Ga₂Sc(011) [Imma, No. 74], outermost layer ScGa, subsurface Ga | r²SCAN | surface energy γ: 1.24 J/m^2
SnMg₂SiP₄ [I4̄, No. 82], vacancy on the P sublattice | r2SCAN with HSE06 band edges | no. of unpaired e⁻ (charge +3): 0.00 | no. of unpaired e⁻ (charge +2): 1 | no. of unpaired e⁻ (charge +1): 0.00 | no. of unpaired e⁻ (charge 0): 1 | no. of unpaired e⁻ (charge -1): 0.00
BaSi2O5 [C2/c], N on O's site, site 8f at 0.24 0.44 0.78 | r2SCAN with HSE06 band edges | photoluminescence linewidth at 300 K for recombination of a conduction-band electron with the defect in charge state 0: 0.86 eV
zinc-blende BN [F4̄3m, No. 216], H diffusing interstitially, singly positive | r²SCAN | migration energy (Em) for three-dimensional transport: 0.39 eV
Ba2Ca2Bi2O [I4/mmm], (210) surface, ending in Ba2Ca2Bi2O over Ba2Ca2Bi2O | r2SCAN+rVV10 | surface energy γ: 0.93 J/m^2
Nb2V3Cr [R-3m], (01-12) surface, ending in half a plane of V over Nb | r²SCAN | mean of the two principal surface stresses (tension positive): 3.7 N/m
LiSCN(111) [Pnma, No. 62], outermost layer S, subsurface Li (out of LiS) and C, from the bulk band edges | HSE | conduction band minimum below the vacuum level: 1.87 eV
Ga₄AsP₃ [P4̄3m, No. 215] | r²SCAN | E_f: -0.50 eV/atom
CdYCsSe₃ [Cmcm, No. 63], Zr substituting for Y | r2SCAN+rVV10 with HSE06 band edges | donor level (+/0) above Ev: 2.00 eV | donor level (+/0) below Ec: 1.14 eV | acceptor level (0/-) above Ev: 2.87 eV | acceptor level (0/-) below Ec: 0.27 eV
Ca5(BO3)3F [Cm], N on O's site, site 4b at 0.43 0.23 0.24 | r2SCAN with HSE06 band edges | donor level (+/0) above Ev: 0.81 eV | donor level (+/0) below Ec: 5.23 eV | acceptor level (0/-) above Ev: 2.69 eV | acceptor level (0/-) below Ec: 3.35 eV
Pr₂O₂Te [I4/mmm, No. 139], interstitial Pr | r2SCAN with HSE06 band edges (remark: 4f levels left out) | acceptor level (0/-) above Ev: 2.23 eV | acceptor level (0/-) below Ec: 0.13 eV
Sr₃Ge₂B₆O₁₆ [P1̄, No. 2], H interstitial, growth conditions most conducive to defect formation | r2SCAN with HSE06 band edges | formation energy at the VBM for charge state +1: -1.78 eV | formation energy at the VBM for charge state -1: 5.84 eV
stannite Cu2CdSiTe4 [I-42m], Mg on Cu's site, in the growth that favours it most | r2SCAN+rVV10 with HSE06 band edges | ΔHf (EF = E_VBM + Eg/2): 0.81 eV
molybdenite (MoS₂) [P6₃/mmc, No. 194], S-on-Mo antisite | DD-RSH-CAM | acceptor level (0/-) above Ev: 0.78 eV | acceptor level (0/-) below Ec: 0.69 eV
NiCu₄Si₂S₇(1̄11) [P1, No. 1], outermost layer S, subsurface Ni, from the bulk band edges | r²SCAN | ionization energy: 5.79 eV
Y5Al [P4/mmm], (101) surface, ending in Y over Y | r²SCAN | workfunction: 3.19 eV
RuMn₂Si [F4̄3m, No. 216], neutral vacancy on the Mn sublattice, 4a site (0, 0, 0), Mn-rich conditions | r²SCAN | formation energy: 0.04 eV
NiLaB₃O₇(001) [Cmme, No. 67], outermost layer half a plane of B, subsurface 2 B and 5 O | r2SCAN+U | surface energy γ: 1.57 J/m^2
HfPdF₆(011̄2) [R3̄, No. 148], outermost layer F, subsurface 2 F | r²SCAN | surface energy γ: 0.40 J/m^2
SnAu₃P₇ [P2₁/m, No. 11], Se substituting for P, Wyckoff position 4f (0.28, 0.09, 0.2), growth conditions most favorable for the defect | r2SCAN with HSE06 band edges | formation energy at the VBM for charge state +1: 1.26 eV | formation energy at the VBM for charge state 0: 1.72 eV | formation energy at the VBM for charge state -1: 2.76 eV
GaFe₆Si(101) [P4/mmm, No. 123], outermost layer half a plane of Fe, subsurface 2 Fe and GaSi | r²SCAN | μ_loc (topmost Fe atoms): 2.85 μ_B
4H-SiC [P6₃mc, No. 186], Te substituting for C, 2a (0, 0, 0.19), allowed μi giving the lowest defect ΔHf | r2SCAN with HSE06 band edges | formation energy at the VBM for charge state +2: 3.37 eV
RuSr₃O₆(101̄1) [R3̄, No. 148], outermost layer O, subsurface Sr | r²SCAN | workfunction: 4.02 eV
Zn₇CdSe₈(110) [F4̄3m, No. 216], outermost layer Se, subsurface Zn₄Se₂, from the bulk band edges | HSE | ionization energy: 6.29 eV
YMgAg [P-62m], dilute Mn solute | r²SCAN (remark: it replaces Ag) | heat of solution ΔH_sol at the solubility limit: 0.38 eV | relaxation volume ΔV_rel: 0.9 Å³ per solute atom | magnetic moment of the solute atom: 4.1 μ_B
Cr₄GaNiSe₈(100) [F4̄3m, No. 216], outermost layer half a plane of Ni, subsurface Cr₂Se₄ | r²SCAN | workfunction: 5.06 eV
Cd0.114Zn0.886Se [F-43m], random alloy | r2SCAN+rVV10 | average volume per atom: 23.0 Å^3/atom
Sn₂BaS₄(100) [Pnma, No. 62], outermost layer SnS, subsurface 2 S, from the bulk band edges | r2SCAN+rVV10 | ionization energy: 5.39 eV
AlCuSeS(111̄) [Cc, No. 9], outermost layer Cu, subsurface S, from the bulk band edges | HSE | ionization energy: 5.97 eV
SrCaO₄ [C2, No. 5] | r²SCAN | distance between nearest oxygen atoms: 1.49 Å | nearest-neighbour bond length d(Ca–O): 2.38 Å | nearest-neighbour bond length d(Sr–O): 2.51 Å
Bi₂Mn₂Ca(101̄) [P2₁/m, No. 11], outermost layer Bi, subsurface Mn | r²SCAN | mean of the two principal surface stresses (tension positive): 0.6 N/m
1T-HfS₂, Hf_S + S_Hf antisite pair, charge: 0 | r2SCAN+rVV10 (remark: ends as another defect, in which an exchanged atom lies far from the site that it was given) | E_f (close antisite pair): 10.07 eV